SevenNet-l3i5 (machine-learned potential) run on monoclinic ordered Ba₀.₅Sr₀.₅GaF₅ (#5) finished: E_f = -3.23 eV/atom
r2SCAN run on tetragonal K₂Cu₂Si₃C (#107) finished: E_f = 0.62 eV/atom
SOGGA run on trigonal Pd₂NiTe₆ (#162) (remark: doubtful: it includes the strain energy of another functional's geometry) finished: E_f = -0.32 eV/atom
PBEsol run on monoclinic ordered YSc₂PAs₁.₅Sb₀.₅ (#8) finished: E_f = -1.39 eV/atom
HSE06 run on hexagonal Ta₂PtAl₃ (#194) (remark: doubtful: it includes the strain energy of another functional's geometry) finished: E_f = -0.74 eV/atom
PBEsol run on inverse Heusler Mn₂FeAl (remark: doubtful) finished: E_f = -0.16 eV/atom
PBEsol run on CsSe3 (P-1) finished: E_f = -0.53 eV/atom
HSE06 run on LiFeAl2O6 (C2/m) (remark: not the ground state) finished: E_f = -2.16 eV/atom
PBEsol run on tetragonal Nb₂In₅ (#127) finished: E_f = -0.08 eV/atom
PET-MAD-S 1.6 (machine-learned potential) run on monoclinic Au₄Cu₂Zn₃ (#12) finished: E_f = -0.15 eV/atom
r2SCAN run on trigonal ordered Ga₀.₅Al₀.₅As (#164) finished: E_f = -0.14 eV/atom
r²SCAN+rVV10 run on orthorhombic Sc₂MnRh₃ (#65) finished: E_f = -0.91 eV/atom
SevenNet-0 (machine-learned potential) run on hexagonal HfZr₂ (#191) finished: E_f = 0.04 eV/atom
HSE06 run on cubic Ca₂ScCuO₆ (#225) (remark: doubtful: it includes the strain energy of another functional's geometry) finished: E_f = -1.94 eV/atom
GAM run on orthorhombic BaZn₂O₃ (#71) finished: E_f = -1.56 eV/atom
TM run on trigonal RaCd₂As₂ (#164) (remark: doubtful: it includes the strain energy of another functional's geometry) finished: E_f = -0.57 eV/atom
HSE06 run on orthorhombic Ca₂Ti₂S₃O₃ (#42) finished: E_f = -2.43 eV/atom
optB86b-vdW run on Pd3Zn2Al2 (R-3m) (remark: doubtful: it includes the strain energy of another functional's geometry) finished: E_f = -0.62 eV/atom
optB88-vdW run on monoclinic Sr₃Cu₂Ga₇ (#12) (remark: doubtful: it includes the strain energy of another functional's geometry) finished: E_f = -0.39 eV/atom
SCAN+rVV10 run on monoclinic In₆N₂AsPSb₂ (#8) (remark: doubtful: it includes the strain energy of another functional's geometry) finished: E_f = 0.08 eV/atom
PET-MAD-S 1.6+D3(BJ) (machine-learned potential) run on orthorhombic SrLaAgSTe₂ (#63) finished: E_f = -1.67 eV/atom
PBEsol run on tetragonal ordered Cs₀.₇₅Rb₀.₂₅MgP (#107) finished: E_f = -0.65 eV/atom
HSE06 run on Ca6La3Al2GaN3 (C2/m) finished: E_f = -0.67 eV/atom
r2SCAN run on triclinic Cs₂Rb₂Ag₃AuS₂Se₂ (#1) finished: E_f = -0.82 eV/atom